DFT results

The (10-11) facet of CaNi6Si4 [P-6m2] was studied in RPA, on RPBE's structures, where its E_ads^RPA(CO) equals -1.68 eV.

Within DFT-r2SCAN, AlGe [P-1] is found to have a shear modulus of 44 GPa and a Young's modulus of 107 GPa.

The (201) surface of Tb3InS [Pnma] was studied in DFT-r2SCAN (remark: on the In side of (201), with the saddle 0.55 eV below the gas), where its dissociative adsorption barrier of gas-phase NH3 (r2SCAN) equals 0.00 eV.

Cu2CdSnTe3Se [Cm] was studied in DFT-HSE06, where its calculated E_gap equals 0.61 eV.

Within DFT-r2SCAN, the (110) facet of D03 triiron aluminide is found to have a surface energy σ of 2.10 J/m².

Within DFT-r2SCAN, LiRhSi [P4/nmm] is found to have a magnetic moment of 0.00 μ_B/atom.

Within DFT-r2SCAN, Heusler ScCu2Ga is found to have a B0 of 119 GPa.

CsGaS2-mC16 [C2/c] was studied in HSE06+D3, where its magnetic moment equals 0.00 μ_B/atom.